With r²SCAN+rVV10, we obtain for the calcium yttrium antimonide CaY5Sb6 [C2/m] a computed band gap of 0.00 eV. Calculations on the 119Sn Mössbauer spectrum of Sc4SnSbN [Cmcm] with DFT-r2SCAN yield an isomer shift (IS) at the Sn site relative to CaSnO3 or SnO2 of 1.74 mm/s, a tin quadrupole splitting Δ of 0.23 mm/s, an electric field gradient Vzz at Sn of -2.79 ×10²¹ V/m² and a (Vxx − Vyy)/Vzz at the Sn site of 0.04. With DFT-r2SCAN, we obtain for the scandium manganese gallium carbide Sc2Mn2Ga2C [C2/m] a mean atomic volume of 15.6 Å3/atom. With DFT-r2SCAN, we obtain for the 119Sn nuclear gamma resonance (NGR) spectrum of intermetallic Mg4ZnSn [R-3m] an isomer shift (IS) at the Sn site relative to CaSnO3 or SnO2 of 1.87 mm/s, a tin quadrupole splitting Δ of -0.83 mm/s, an electric field gradient Vzz at Sn of 9.97 ×10²¹ V/m² and a (Vxx − Vyy)/Vzz at the Sn site of 0.00. With r²SCAN+rVV10, we obtain for La3Te2S2 [C2/m] a real part ε1 of the complex permittivity for 633 nm light of 5.2 and a dielectric loss factor ε″ at 633 nm wavelength of 2.0. With DFT-r2SCAN, we obtain for intermetallic Ca3Mg2Pt3In [Amm2] a bare Drude plasma energy of 4.25 eV, a minimum principal-axis bare plasma energy ħω_p,min of 3.82 eV, an energy of the lowest plasmon mode of 10.29 eV, a negative of the ratio of the real to the imaginary part of the permittivity at 633 nm of 0.58, an absorptance averaged over the solar spectrum in the opaque limit of 37 % and a visible light transmittance of a 10 nm film of 34 %. Calculations on the barium gold aluminum silicide Ba2AuAl4Si3 [P-4m2] with DFT-r2SCAN yield a real part ε1 of the complex permittivity for 633 nm light of -0.59 and a dielectric loss factor ε″ at 633 nm wavelength of 21. Calculations on Mn2AsP [P-6m2] with DFT-r2SCAN yield a minimum Mn–P interatomic distance of 2.46 angstrom and a minimum Mn–As interatomic distance of 2.54 angstrom.